Calculated properties

- OH-covered m-HfO2(-111) (terminal hydroxyls: 2.3 nm⁻², bridging hydroxyls: 2.3 nm⁻²), reaction MoO2Cl2 → MoO2Cl* + Cl* at a full inhibitor layer of butanethiol (bound by BuSH + OH* → C4H9S* + H2O; 3.8 per nm²), less one molecule per cell,, slab cell with a surface area of 1.31 nm²: HSE06-D3(BJ)//r2SCAN+rVV10 (remark: not checked against measurements; in the adsorbed product the ligand only bridges to the surface) reaction energy with the products still adsorbed, referenced to the separated reactants -1.97 eV